Calculated properties

## aqueous conversion of [Y(C2O4)2(H2O)4]⁻ (dodecahedral, singlet, ligand bound by 4 carboxyl O) to [Y(C2O4)2(H2O)5]⁻ (capped square antiprismatic, singlet, ligand bound by 4 carboxyl O), balanced by liquid water; ligand, in any protonation state: oxalate
r²SCAN-D4/SMD//B3LYP-D4 with no outer waters results
remark: not checked against measurements
standard-state Gibbs free energy change (25 °C): 18.5 kJ mol⁻¹

## aqueous conversion of [Fe(C5H11NO2S)(OH)(H2O)4]²⁺ (octahedral, sextet, ligand bound by 1 carboxyl O, protonated at amine N) to [Fe(C5H11NO2S)(OH)(H2O)3]²⁺ (octahedral, sextet, ligand bound by 1 carboxyl O and 1 thioether S, protonated at amine N), balanced by liquid water; ligand, in any protonation state: L-methioninate
r²SCAN-D4/SMD//B3LYP-D4 with no outer waters results
remark: not checked against measurements
standard-state Gibbs free energy change (25 °C): -5.6 kJ mol⁻¹

## aqueous conversion of [Sr(H3SiO4)(OH)(H2O)6] (distorted dodecahedral, singlet, ligand bound by 1 OH, protonated at O ×2 and coordinated O) to [Sr(H3SiO4)(OH)(H2O)5] (pentagonal bipyramidal, singlet, ligand bound by 1 O, protonated at O ×3), balanced by liquid water; ligand, in any protonation state: silicate
LC-ωPBE-D3(BJ)/SMD//B3LYP-D4 with no outer waters results
remark: not checked against measurements
standard-state Gibbs free energy change (25 °C): -7.7 kJ mol⁻¹

## aqueous conversion of [Y(SO4)2(H2O)7]⁻ (capped square antiprismatic, singlet, ligand bound by 2 sulfuryl O) to [Y(SO4)2(H2O)5]⁻ (capped trigonal prismatic, singlet, ligand bound by 2 sulfuryl O), balanced by liquid water; ligand, in any protonation state: sulfate
r²SCAN-D4/SMD//B3LYP-D4 with no outer waters results
remark: not checked against measurements
standard-state Gibbs free energy change (25 °C): -10.0 kJ mol⁻¹

## aqueous conversion of [BaCl(H2O)7]⁺ (distorted dodecahedral, singlet) to [BaCl(H2O)6]⁺ (pentagonal bipyramidal, singlet), balanced with H2O(l)
LC-ωPBE-D3(BJ)/SMD//B3LYP-D4 with no outer waters results
remark: not checked against measurements
standard-state Gibbs free energy change (25 °C): 2.9 kJ mol⁻¹

## the aqueous conversion of [Ce(C2H3O3)(H2O)7]²⁺ (dodecahedral, doublet, ligand bound by 1 carboxyl O, protonated at alcohol O) to [Ce(C2H3O3)(H2O)8]²⁺ (capped square antiprismatic, doublet, ligand bound by 1 carboxyl O, protonated at alcohol O), balanced by liquid water; ligand, in any protonation state: glycolate
PBE0-D3(BJ)/SMD//B3LYP-D4 with no outer waters results
remark: not checked against measurements
standard-state Gibbs free energy change (25 °C): 18.8 kJ mol⁻¹

## aqueous conversion of [VO(C2H4NO2)(H2O)3]⁺ (distorted octahedral, doublet, ligand bound by 1 amine N and 1 carboxyl O) to [VO(C2H4NO2)(H2O)2]⁺ (square pyramidal, doublet, ligand bound by 1 amine N and 1 carboxyl O), balanced by liquid water; ligand, in any protonation state: glycinate
LC-ωPBE-D3(BJ)/SMD//B3LYP-D4 with no outer waters results
remark: not checked against measurements
standard-state Gibbs free energy change (25 °C): 6.4 kJ mol⁻¹

## aqueous conversion of [La(C2H4NO2)2(H2O)5]⁺ (capped square antiprismatic, singlet, ligand bound by 2 amine N and 2 carboxyl O) to [La(C2H4NO2)2(H2O)4]⁺ (dodecahedral, singlet, ligand bound by 2 amine N and 2 carboxyl O), balanced by liquid water; ligand, in any protonation state: glycinate
LC-ωPBE-D3(BJ)/SMD//B3LYP-D4 with no outer waters results
remark: not checked against measurements
standard-state Gibbs free energy change (25 °C): -4.6 kJ mol⁻¹

## aqueous conversion of [Sn(NO3)2(H2O)2] (pentagonal pyramidal, singlet, ligand bound by 4 O) to [Sn(NO3)2(H2O)3] (square pyramidal, singlet, ligand bound by 2 O), balanced by liquid water; ligand, in any protonation state: nitrate
ωB97M-V/SMD//B3LYP-D4 with 12 explicit outer waters and a learned potential's vibrations results
remark: not checked against measurements; unsure by about 10 kJ/mol
standard-state Gibbs free energy change (25 °C): 7.0 kJ mol⁻¹

## aqueous conversion of [Ru(C2H7NO)(OH)(H2O)4]⁺ (octahedral, singlet, ligand bound by 1 amine N, protonated at alcohol O) to [Ru(C2H6NO)(H2O)4]⁺ (octahedral, singlet, ligand bound by 1 alcohol O and 1 amine N), balanced by liquid water; ligand, in any protonation state: ethanolamine
r²SCAN-D4/SMD//B3LYP-D4 with no outer waters results
remark: not checked against measurements
standard-state Gibbs free energy change (25 °C): -5.2 kJ mol⁻¹

## aqueous conversion of [Sn(C10H12N2O8)(H2O)2] (square antiprismatic, singlet, ligand bound by 2 amine N and 4 carboxyl O) to [Sn(C10H12N2O8)(H2O)] (pentagonal bipyramidal, singlet, ligand bound by 2 amine N and 4 carboxyl O), balanced by liquid water; ligand, in any protonation state: ethylenediaminetetraacetate
ωB97M-V/SMD//B3LYP-D4 with 12 explicit outer waters and a learned potential's vibrations results
remark: not checked against measurements; unsure by about 10 kJ/mol
standard-state Gibbs free energy change (25 °C): 6.0 kJ mol⁻¹

## aqueous conversion of [Ba(C2O4)(OH)(H2O)6]⁻ (distorted dodecahedral, singlet, ligand bound by 1 carboxyl O) to [Ba(C2O4)(OH)(H2O)5]⁻ (capped trigonal prismatic, singlet, ligand bound by 1 carboxyl O), balanced by liquid water; ligand, in any protonation state: oxalate
LC-ωPBE-D3(BJ)/SMD//B3LYP-D4 with no outer waters results
remark: not checked against measurements
standard-state Gibbs free energy change (25 °C): -10.0 kJ mol⁻¹

## the aqueous conversion of [As(C3H2O4)(OH)2]⁻ (seesaw, singlet, ligand bound by 2 carboxyl O) to [As(C3H2O4)(OH)2]⁻ (trigonal pyramidal, singlet, ligand bound by 1 carboxyl O), ligand, in any protonation state: malonate
LC-ωPBE-D3(BJ)/SMD//B3LYP-D4 with no outer waters results
remark: not checked against measurements
standard-state Gibbs free energy change (25 °C): 6.4 kJ mol⁻¹

## the aqueous conversion of [Ca(H2SiO4)(H2O)6] (capped octahedral, singlet, ligand bound by 1 O, protonated at O ×2) to [Ca(H3SiO4)(OH)(H2O)5] (pentagonal bipyramidal, singlet, ligand bound by 1 O, protonated at O ×3), balanced by liquid water; ligand, in any protonation state: silicate
LC-ωPBE-D3(BJ)/SMD//B3LYP-D4 with no outer waters results
remark: not checked against measurements
standard-state Gibbs free energy change (25 °C): 3.2 kJ mol⁻¹

## aqueous conversion of [Mg(C6H6O7)(H2O)3] (octahedral, singlet, ligand bound by 1 alcohol OH and 2 carboxyl O, protonated at carboxyl O and coordinated alcohol O) to [Mg(C6H6O7)(H2O)5] (octahedral, singlet, ligand bound by 1 carboxyl O, protonated at alcohol O and carboxyl O), balanced by liquid water; ligand, in any protonation state: citrate
LC-ωPBE-D3(BJ)/SMD//B3LYP-D4 with no outer waters results
remark: not checked against measurements
standard-state Gibbs free energy change (25 °C): 41.7 kJ mol⁻¹

## aqueous conversion of [Cd(C2H4NO2)2(H2O)2] (distorted octahedral, singlet, ligand bound by 2 amine N and 2 carboxyl O) to [Cd(C2H4NO2)2] (tetrahedral, singlet, ligand bound by 2 amine N and 2 carboxyl O), balanced by liquid water; ligand, in any protonation state: glycinate
PBE0-D3(BJ)/SMD//B3LYP-D4 with no outer waters results
remark: not checked against measurements
standard-state Gibbs free energy change (25 °C): 1.3 kJ mol⁻¹

## aqueous conversion of [Bi(H3SiO4)2(H2O)3]⁺ (roughly square pyramidal, singlet, ligand bound by 2 O, protonated at O ×6) to [Bi(H3SiO4)2(H2O)4]⁺ (octahedral, singlet, ligand bound by 2 O, protonated at O ×6), balanced by liquid water; ligand, in any protonation state: silicate
ωB97M-V/SMD//B3LYP-D4 with no outer waters results
remark: not checked against measurements
standard-state Gibbs free energy change (25 °C): 14.7 kJ mol⁻¹

## aqueous conversion of [WO2(C7H4O3)(OH)(H2O)]⁻ (distorted octahedral, singlet, ligand bound by 1 carboxyl O and 1 phenolic O) to [WO2(C7H5O3)(OH)2]⁻ (trigonal bipyramidal, singlet, ligand bound by 1 carboxyl O, protonated at phenolic O), balanced by liquid water; ligand, in any protonation state: salicylate
ωB97M-V/SMD//B3LYP-D4 with no outer waters results
remark: not checked against measurements
standard-state Gibbs free energy change (25 °C): 8.9 kJ mol⁻¹

## the aqueous conversion of [Ce(C4H4O4)(H2O)8]⁺ (capped square antiprismatic, doublet, ligand bound by 1 carboxyl O) to [Ce(C4H4O4)(H2O)7]⁺ (dodecahedral, doublet, ligand bound by 1 carboxyl O), balanced by liquid water; ligand, in any protonation state: succinate
PBE0-D3(BJ)/SMD//B3LYP-D4 with no outer waters results
remark: not checked against measurements
standard-state Gibbs free energy change (25 °C): 2.5 kJ mol⁻¹

## aqueous conversion of [Ca(C10H12N2O8)(H2O)2]²⁻ (dodecahedral, singlet, ligand bound by 2 amine N and 4 carboxyl O) to [Ca(C10H12N2O8)(H2O)]²⁻ (pentagonal bipyramidal, singlet, ligand bound by 2 amine N and 4 carboxyl O), balanced by liquid water; ligand, in any protonation state: ethylenediaminetetraacetate
PBE0-D3(BJ)/SMD//B3LYP-D4 with no outer waters results
remark: not checked against measurements
standard-state Gibbs free energy change (25 °C): -3.4 kJ mol⁻¹

## the aqueous conversion of [Sn(C6H5O7)(OH)2(H2O)]⁻ (octahedral, singlet, ligand bound by 1 alcohol O and 2 carboxyl O, protonated at carboxyl O) to [Sn(C6H6O7)(OH)3(H2O)]⁻ (octahedral, singlet, ligand bound by 1 alcohol O and 1 carboxyl O, protonated at carboxyl O ×2), balanced by liquid water; ligand, in any protonation state: citrate
PBE0-D3(BJ)/SMD//B3LYP-D4 with no outer waters results
remark: not checked against measurements
standard-state Gibbs free energy change (25 °C): 30.1 kJ mol⁻¹

## the aqueous conversion of [La(C2H3O2)(OH)(H2O)7]⁺ (capped square antiprismatic, singlet, ligand bound by 1 carboxyl O) to [La(C2H3O2)(OH)(H2O)6]⁺ (dodecahedral, singlet, ligand bound by 1 carboxyl O), balanced by liquid water; ligand, in any protonation state: acetate
PBE0-D3(BJ)/SMD//B3LYP-D4 with no outer waters results
remark: not checked against measurements
standard-state Gibbs free energy change (25 °C): -3.3 kJ mol⁻¹

## aqueous conversion of [Co(C2H3O2)2(H2O)4]⁺ (octahedral, singlet, ligand bound by 2 carboxyl O) to [Co(C2H3O2)(C2H4O2)(OH)(H2O)3]⁺ (octahedral, quintet, ligand bound by 2 carboxyl O, protonated at carboxyl O), balanced by liquid water; ligand, in any protonation state: acetate
ωB97M-V/SMD//B3LYP-D4 with no outer waters results
remark: not checked against measurements
standard-state Gibbs free energy change (25 °C): 39.5 kJ mol⁻¹

## aqueous conversion of [Ge(H2PO4)(OH)(H2O)] (trigonal pyramidal, singlet, ligand bound by 1 phosphoryl O, protonated at phosphoryl O ×2) to [Ge(H2PO4)(OH)(H2O)2] (seesaw, singlet, ligand bound by 1 phosphoryl O, protonated at phosphoryl O ×2), balanced by liquid water; ligand, in any protonation state: phosphate
ωB97M-V/SMD//B3LYP-D4 with no outer waters results
remark: not checked against measurements
standard-state Gibbs free energy change (25 °C): 15.7 kJ mol⁻¹